DFT results

| Compound | Symmetry | Case | Theory | Remark | Result |
|---|---|---|---|---|---|
| ZnGa2 | Fm-3m | - | optB88-vdW | - | theoretical band gap 0.0 eV |
| tetragonal CaNiAuSi2 | I-4m2 | - | PET-OMat-S (machine-learned potential) | - | bulk modulus 102 GPa |
| Ti3NbCN3 | P4mm | - | HSE | - | E_f -1.5 eV per atom |
| cubic Ca3GeO5 | P-43m | - | rVV10 | - | mean atomic volume 15 Å3/atom |
| trigonal Be2HgZnS4 | P3m1 | - | PET-OMat-S+D3(BJ) (machine-learned potential) | - | lowest zone-center optical phonon frequency (negative if imaginary) 31.23 cm^-1 |
| tetragonal Ir3Ga2Al | P4/mmm | - | DFT-LDA | - | mean atomic volume 13 Å3/atom |
| monoclinic Ba3CuAg2O6 | C2/m | - | MACE-MPA-0 (machine-learned potential) | - | bulk modulus 81 GPa |
| monoclinic Ba2SrCu3O6 | C2/m | - | HSE | - | E_f -1.6 eV per atom |
| hexagonal Ni2PdSn | P6_3/mmc | - | GGA-PBEsol | - | DOS within ~0.2 eV of E_F 0.660 states/eV per atom; G_Hill 36.54 GPa; Hill-averaged Young's modulus 102.3 GPa; C11 235.2 GPa; C12 189.9 GPa; C13 95.69 GPa |
| triclinic Tl3InH4S4 | P1 | - | r2SCAN+D3(BJ) | - | E_f -0.3 eV per atom |
| rhombohedral HfSeH2 | R3m | -2.25% equibiaxial strain in (0001), other strain components zero | GGA-PBEsol | - | lowest zone-center optical phonon frequency (negative if imaginary) 177.9 cm^-1 |
| cubic ZrFeRhGa | F-43m | -0.75% isotropic strain within the (001) plane | HSE | - | strain energy 1.830 meV/atom; ⟨σ_∥⟩ (tension positive) -2.717 GPa |
| monoclinic Cd3Sc3As3Se2S | Cm | - | HSE | doubtful: it includes the strain energy of another functional's geometry | CdScAsS–CdScAsSe mixing energy (R3m endmembers as reference) 0.026 meV/atom |
| rhombohedral KCoS2 | R3m | - | r²SCAN | - | lowest zone-center optical phonon frequency (negative if imaginary) 117.5 cm^-1 |
| NiGa2O4 | P-3m1 | - | r2SCAN+rVV10 | - | magnetization M 0.3 μ_B/atom |
| monoclinic Ba2SrAl2As4 | C2/m | - | PET-OMAD-S (machine-learned potential) | - | mean atomic volume 27 Å3/atom |